Within PBE, NbMnP2 in P-3m1 is found to have a density of states within about 0.4 eV of the Fermi energy of 0.615 states/eV per atom, a spin polarization near EF of -17.19 % and a maximum site-projected spin moment of 1.989 Bohr magnetons.